C34H31NO2 [P1]
functional: r²SCAN+rVV10
mean Bader basin volume (C): 10.3 Å³
mean Bader basin volume (H): 6.3 Å³
mean Bader basin volume (O): 15.7 Å³
mean Bader basin volume (N): 14.7 Å³

Ag2Mg [Cmcm]
functional: r²SCAN
field gradient Vzz (Mg): 0.08 ×10²¹ V/m²
field gradient's asymmetry (Mg): 0.10
quadrupole coupling size (Mg): 0.372 MHz
highest NQR line (Mg): 0.111 MHz
field gradient Vzz (Ag): -0.84 ×10²¹ V/m²
field gradient's asymmetry (Ag): 0.94

rocksalt HfN
functional: r²SCAN
absorption of a small sphere in water (400 to 700 nm): 65 μm²/μm³
absorption of a small sphere in water (700 to 1350 nm): 0.46 μm²/μm³

AuRhSc2 [P4/mmm]
functional: r²SCAN
mean Bader basin volume (Sc): 10.6 Å³
mean Bader basin volume (Rh): 24.4 Å³
mean Bader basin volume (Au): 26.4 Å³

Mn2RuSi [Pmm2]
functional: r²SCAN
formation energy: -0.3 eV per atom

Br6InPbPm [P-31c]
functional: r²SCAN+rVV10 shifted to the HSE06 gap
refractive index at 589 nm (across c): 2.17
refractive index at 589 nm (along c): 2.12

Ba2Ga5In3 [P-4m2]
functional: r²SCAN
nearest neighbours (Ga–Ga): 2.69 Å
nearest neighbours (In–Ga): 2.72 Å
nearest neighbours (In–In): 2.89 Å
nearest neighbours (Ba–Ga): 3.51 Å

Ba3O7Ru2 [Cmmm]
functional: r²SCAN+rVV10
states at the Fermi level per eV per atom of its element (Ba 5d): 0.023
states at the Fermi level per eV per atom of its element (Ru 4d): 0.67
states at the Fermi level per eV per atom of its element (O 2p): 0.080

AuIn2Na3 [Fd-3m]
functional: r²SCAN
permittivity at 633 nm (ε1): -9.8
permittivity at 633 nm (ε2): 14

Ti4Mn3Al [P4/mmm]
functional: r²SCAN
colour CIELAB (L*): 79
colour CIELAB (a*): -1
colour CIELAB (b*): 0.00
colour CIELAB (C*): 1

CdAt2 [P-3m1]
functional: r²SCAN shifted to the HSE06 gap+SOC
refractive index at 589 nm (across c): 3.02
refractive index at 589 nm (along c): 3.03

seligmannite AsCuPbS3
functional: r²SCAN
bulk modulus: 31 GPa

CaCuZn6 [P4/mmm]
functional: r²SCAN
colour CIELAB (L*): 92
colour CIELAB (a*): 2
colour CIELAB (b*): 4
colour CIELAB (C*): 5

AgGaSe4Si [I-4]
functional: r²SCAN+rVV10
mean electron effective mass: 0.24 electron masses

HfLi6N6Ti2 [P-3]
functional: r²SCAN
mean Bader basin volume (Li): 2.9 Å³
mean Bader basin volume (Hf): 10.3 Å³
mean Bader basin volume (Ti): 7.8 Å³
mean Bader basin volume (N): 16.0 Å³

C14H10F4I2N6 [P2_1/c]
functional: r²SCAN+rVV10
nearest neighbours (H–N): 1.01 Å
nearest neighbours (C–H): 1.08 Å
nearest neighbours (C–N): 1.32 Å
nearest neighbours (C–F): 1.34 Å
nearest neighbours (C–C): 1.38 Å
nearest neighbours (C–I): 2.11 Å

CaIn4O8Sr [R3m]
functional: r²SCAN
field gradient Vzz (Sr): -1.78 ×10²¹ V/m²
field gradient's asymmetry (Sr): 0.00
quadrupole coupling size (Sr): 13.2 MHz
highest NQR line (Sr): 2.19 MHz
field gradient Vzz (Ca): -2.59 ×10²¹ V/m²
field gradient's asymmetry (Ca): 0.00

Rb2Mn3O4 [C2/c]
functional: r²SCAN+U shifted to the HSE06 gap
refractive index at long wavelengths: 1.89
electronic permittivity: 3.56
refractive index at 589 nm: 1.97
birefringence at long wavelengths: 0.027
birefringence at 589 nm: 0.019
onset of direct absorption at 1 per μm: 2.38 eV

Sr6Pd2Au [P-31m]
functional: r²SCAN
remark: metallic, and in good metals electrons carry most of the heat
bulk over shear modulus: 2.35
longitudinal sound speed: 3.01 km/s
transverse sound speed: 1.57 km/s
mean sound speed: 1.75 km/s
Debye temperature: 153 K
minimum lattice thermal conductivity: 0.29 W/(m K)

CSSc4Te2 [P2/m]
functional: r²SCAN
field gradient Vzz (C): -0.42 ×10²¹ V/m²
field gradient's asymmetry (C): 0.14
field gradient Vzz (S): -1.66 ×10²¹ V/m²
field gradient's asymmetry (S): 0.92
quadrupole coupling size (S): 2.79 MHz
highest NQR line (S): 1.58 MHz

Co3V [P6_3/mmc]
functional: r²SCAN
electrons per atom (filled shells, V 3d): 3.9
band centre from the Fermi level (filled shells, V 3d): -2.79 eV
electrons per atom (filled shells, Co 3d): 7.8
band centre from the Fermi level (filled shells, Co 3d): -2.44 eV

I6LiNa2Tl3 [C2/m]
functional: r²SCAN+rVV10
quadrupole coupling size (Li): 0.016 MHz
highest NQR line (Li): 0.008 MHz

Eu4MgO12Ti3 [P-1]
functional: r²SCAN
mean Bader basin volume (Eu): 15.5 Å³
mean Bader basin volume (Mg): 4.3 Å³
mean Bader basin volume (Ti): 6.7 Å³
mean Bader basin volume (O): 12.4 Å³

Ta3C2 [P-3m1]
functional: r²SCAN
colour CIELAB (L*): 79
colour CIELAB (a*): 0.00
colour CIELAB (b*): 3
colour CIELAB (C*): 3